aragonite-type LaBO₃(101) with a fcc Ag(111) overlayer, lattice match 3 was studied in r2SCAN+rVV10 (remark: this method failed a lab check: work of separation), where its work of separation equals 0.640 J/m².